DFT results

GGA-PBEsol gives Fe6BSiGe (space group P-6) a Fe₆BGe₂–Fe₆BSi₂ mixing energy (P6̄2m endmembers as reference) of -0.374 meV per atom, a Poisson's ratio from the Hill-averaged bulk and shear moduli of 0.302, a speed of sound (longitudinal, polycrystalline) of 6.638 km/s, a polycrystalline transverse sound velocity of 3.533 km/s and a θD^el of 533.7 K.